crystal	space group	theory	remark	result
ScMoO4	P2/c	r²SCAN+U	-	maximum local magnetic moment 0.50 Bohr magnetons; magnetization 0.00 T; energy advantage of parallel spin alignment over the best alternative arrangement -10 meV per magnetic atom
Mg1 Ti1	P4/nmm	r2SCAN meta-GGA	the magnetic order is undecided	maximum local magnetic moment 0.36 Bohr magnetons; magnetization 0.08 T; magnitude of the spin polarization at the Fermi level 22 %; energy advantage of parallel spin alignment over the best alternative arrangement 0.0 meV per magnetic atom
Pt7 Rh1	Fm-3m	r2SCAN meta-GGA	-	maximum local magnetic moment 0.84 Bohr magnetons; magnetization 0.32 T; magnitude of the spin polarization at the Fermi level 13 %
O6 V1 Y3	Cmc2₁	r2SCAN meta-GGA	the magnetic order is undecided	maximum local magnetic moment 1.42 Bohr magnetons; magnetization 0.17 T; energy advantage of parallel spin alignment over the best alternative arrangement 0.0 meV per magnetic atom
PuAl3	Pm-3m	r2SCAN meta-GGA	-	maximum local magnetic moment 4.93 Bohr magnetons; magnetization 0.00 T; magnitude of the spin polarization at the Fermi level 0.00 %; energy advantage of parallel spin alignment over the best alternative arrangement -177 meV per magnetic atom
Al8 Co2 Mn1	Cmmm	r2SCAN meta-GGA	-	maximum local magnetic moment 2.68 Bohr magnetons; magnetization 0.19 T; magnitude of the spin polarization at the Fermi level 10 %; energy advantage of parallel spin alignment over the best alternative arrangement 7 meV per magnetic atom
Cr8 F48 Hf7 Ru1	P-1	r²SCAN+U	the magnetic order is undecided	maximum local magnetic moment 3.17 Bohr magnetons; magnetization 0.37 T; magnitude of the spin polarization at the Fermi level 100 %; energy advantage of parallel spin alignment over the best alternative arrangement -13 meV per magnetic atom
Hg12Cd11VO24	C2/m	r2SCAN meta-GGA	the magnetic order is undecided	maximum local magnetic moment 1.42 Bohr magnetons; magnetization 0.00 T; magnitude of the spin polarization at the Fermi level 0.00 %; energy advantage of parallel spin alignment over the best alternative arrangement -2 meV per magnetic atom